Calculated properties

Nb at the Σ7 (321)[-111] symmetric tilt grain boundary in bcc Mo, most stable site, one solute atom per 0.93 nm² / r2SCAN meta-GGA / shortest Nb-Mo distance from the solute 2.75 Å / Bader charge of the Nb solute 0.73 e / volume of the Voronoi polyhedron around the Nb solute 18.7 Å3